Within r2SCAN meta-GGA, the (100) surface plane of LaTiIr2Ga [No. 119] (6.1 Å film) is found to have an average nearest-neighbor distance of 2.603 Å, a z_max − z_min of the slab's atomic positions of 4.036 Å and a shortest interatomic distance of 2.411 Å.
Within DFT (PBEsol), the (101) surface plane of CrIr [No. 123] (4.3 Å film) (remark: doubtful: the cells may be in different spin or electronic states, so their differences needn't come from the stated change) is found to have an average nearest-neighbor distance of 2.404 Å, a z_max − z_min of the slab's atomic positions of 2.027 Å and a shortest interatomic distance of 2.365 Å.